r2SCAN+rVV10 run on methylated amorphous SiO2 (a model of SiOCH), with 2.8 Si-CH3 and 1.4 OH per nm², reaction C7H5O2* + H* → PhCOOH at a full inhibitor layer of benzoic acid (bound by PhCOOH + OH* → C7H5O2* + H2O; 0.7 per nm²), 1.45 nm² cell (remark: one patch of a glass that a learned potential made; the saddle may be that of another motion; the slab may have a lower form) finished: q_Bader of the reacting Si atom at the transition state = 3.33 e, q_Bader of the reacting H atom at the transition state = 0.62 e
r2SCAN+rVV10 run on bare W(110), reaction C8H20NSi* → CH2* + C7H18NSi* at a full inhibitor layer of butyl(dimethylamino)dimethylsilane (bound by SiMe2(nBu)(NMe2) → SiC8H20N* + ½ H2; 2.0 per nm²), 1.48 nm² cell finished: q_Bader of the reacting Si atom at the transition state = 2.49 e, q_Bader of the reacting C atom at the transition state = -1.12 e, q_Bader of the reacting N atom at the transition state = -1.44 e
r2SCAN+rVV10 run on pristine NiSi(010) in the Pnma setting, where b is the smallest lattice parameter, reaction MoO2Cl2 → MoOCl2* + O* at a full inhibitor layer of aniline (bound by aniline → C6H6N* + H*; 2.7 per nm²), less one molecule per cell,, 1.13 nm² cell (remark: the slab has a lower form) finished: q_Bader of the reacting Si atom at the transition state = 1.11 e, q_Bader of the reacting Mo atom at the transition state = 1.63 e, q_Bader of the reacting O atom at the transition state = -1.54 e
r2SCAN+rVV10 run on native oxide of Co metal (wurtzite CoO(0001) model, 5.7 bridging OH groups per nm²), reaction C3H9Si* + H2O → C3H10OSi + H* at a full inhibitor layer of (dimethylamino)trimethylsilane (bound by SiMe3(NMe2) + H* → SiC3H9* + C2H7N; 2.8 per nm²), 1.40 nm² cell (remark: the saddle covers only part of the step) finished: q_Bader of the reacting Si atom at the transition state = 3.03 e, q_Bader of the reacting H atom at the transition state = 0.62 e
r2SCAN+rVV10 run on bare Mo(110), reaction C6H17N2Si* → CH2* + C5H15N2Si* at a full inhibitor layer of bis(dimethylamino)dimethylsilane (bound by SiMe2(NMe2)2 → SiC6H17N2* + ½ H2; 2.0 per nm²), 1.54 nm² cell finished: q_Bader of the reacting Si atom at the transition state = 2.68 e, q_Bader of the reacting C atom at the transition state = -1.17 e
r2SCAN+rVV10 run on β-Si3N4(0001) with 6.0 Si-H and 6.0 NH per nm², reaction Si-H* + HfCp(NMe2)3 → Si-NMe2* + HfH(C5H5)(NMe2)2 (HfCp(NMe2)3 = (cyclopentadienyl)tris(dimethylamido)hafnium), 1.50 nm² cell finished: q_Bader of the reacting Si atom at the transition state = 3.09 e, q_Bader of the reacting H atom at the transition state = -0.58 e, q_Bader of the reacting Hf atom at the transition state = 2.34 e, q_Bader of the reacting N atom at the transition state = -1.40 e
r2SCAN+rVV10 run on bare Co(0001), reaction C5H14NSi* → CH3* + C4H11NSi* at a full inhibitor layer of (dimethylamino)trimethylsilane (bound by SiMe3(NMe2) → SiC5H14N* + ½ H2; 2.0 per nm²), 1.47 nm² cell finished: q_Bader of the reacting Si atom at the transition state = 2.67 e, q_Bader of the reacting C atom at the transition state = -0.68 e, q_Bader of the reacting N atom at the transition state = -1.42 e
r2SCAN+rVV10 run on hydroxyl-covered wurtzite ZnO(0001) (bridging OH coverage 5.6 nm⁻²), reaction O-[C3H9Si]* + MoO2Cl2 → O-MoOCl2(O[C3H9Si])* at a full inhibitor layer of (dimethylamino)trimethylsilane (bound by SiMe3(NMe2) + H* → SiC3H9* + C2H7N; 2.8 per nm²), less one molecule per cell,, 1.44 nm² cell (remark: an unconfirmed saddle; other bonds change too; the polar slab has an unscreened field) finished: q_Bader of the reacting Si atom at the transition state = 3.00 e, q_Bader of the reacting Mo atom at the transition state = 2.60 e
r2SCAN+rVV10 run on bare Ir(111), reaction SiC5H14N* → SiC4H12N* + CH* + H* at a full inhibitor layer of (dimethylamino)trimethylsilane (bound by SiMe3(NMe2) → SiC5H14N* + ½ H2; 1.9 per nm²), 1.59 nm² cell finished: q_Bader of the reacting Si atom at the transition state = 2.87 e, q_Bader of the reacting C atom at the transition state = -0.92 e, q_Bader of the reacting N atom at the transition state = -1.33 e
r2SCAN+rVV10 run on clean (111) face of CoSi2 exposing a Si-Co-Si triple layer, reaction HfCl4 → HfCl3* + Cl* at a full inhibitor layer of (dimethylamino)trimethylsilane (bound by SiMe3(NMe2) → SiC5H14N* + H*; 2.7 per nm²), 1.10 nm² cell (remark: a surface atom is drawn up, over an unknown barrier) finished: q_Bader of the reacting Si atom at the transition state = 0.55 e, q_Bader of the reacting Hf atom at the transition state = 2.17 e, q_Bader of the reacting Cl atom at the transition state = -0.57 e
r2SCAN+rVV10 run on 4H-SiC(0001) with 1 ML of H (one atop each surface Si), reaction Si-H* + Mo(PhEt)2 → Si-Mo(PhEt)(PhEt·H)* (Mo(PhEt)2 = bis(ethylbenzene)molybdenum), 0.98 nm² cell (remark: crowded by its periodic images; on the hexagonally stacked one of this polytype's two terraces; other bonds change too) finished: q_Bader of the reacting Si atom at the transition state = 2.01 e, q_Bader of the reacting H atom at the transition state = -0.12 e, q_Bader of the reacting Mo atom at the transition state = 0.89 e, q_Bader of the reacting C atom at the transition state = -0.05 e